[optB88-vdW] ordered Sn0.5Ge0.5Se0.5Te0.5(11-20) surface (R3m), 4.2 Å film (remark: doubtful: it includes the strain energy of another functional's geometry): surface energy = 0.34 J/m²
[DFT-PBEsol] ordered Zn0.5Cd0.5TiO3 (R3), neutral Zn-site vacancy, 40-atom cell: calculated widest gap near the Fermi level = 3.104 eV, calculated gap between filled and empty levels = 0.000 eV
[DFT-PBE] Sr2Ba2IrRhO8 (Amm2): calculated band gap = 0.00 eV
[PBE+D3] BiSb3(11-20) surface (R3m), 4.4 Å film: work function = 4.08 eV
[HSE06@PBE] Ge4SOSeTe (Pm): calculated band gap = 0.78 eV
[PET-MAD-S 1.6 (machine-learned potential)] ordered Cd0.5Mg0.5Mo0.5W0.5O4 (P2): volume = 11.7 Å³ per atom
[DFT-PBE] Ti3Hf2CN4 (R3m): lattice constant a = 3.117 Å, lattice constant c = 37.85 Å
[DFT-PBEsol] cadmium germanium nitride (CdGeN2) (P3m1), (11-20) facet, 9.8 Å film: ionization energy = 5.02 eV
[DFT-PBE] NiCoSi4(100) surface (C2/m), 12.3 Å film: density of states within about 0.2 eV of the Fermi level = 0.259 states/eV per atom
[PBE+D3(BJ)] SnSSe (P3m1), neutral S-site vacancy (site 2 of 2), 24-atom cell: mean outward shift of the defect site's first shell of neighbours = 0.024 Å, largest shift of a host atom = 0.694 Å
[DFT-PBEsol] ZnCdMgO3 (P3m1): calculated smallest direct gap = 0.444 eV
[LDA (VWN)] elpasolite AlLiNa2H6, Zn replacing Li, 1 in 4: calculated widest gap near the Fermi level = 1.480 eV, calculated gap between filled and empty levels = 0.000 eV
[HSE06@PBE] ordered InBr0.25Cl0.75, 2D form: calculated band gap = 3.14 eV
[DFT (LDA)] AlLiPI (R3m) (remark: doubtful: the average over energy may be far from the value at the Fermi level itself, and can even change the other way): density of states within about 0.4 eV of the Fermi level = 0.218 states/eV per atom
[MACE-MPA-0 (machine-learned potential)] Yb4S3O (Pm-3m): volume = 20.4 Å³ per atom
[r2SCAN+rVV10] NiTeSe(11-20) surface (P3m1), 7.4 Å film: work function = 4.90 eV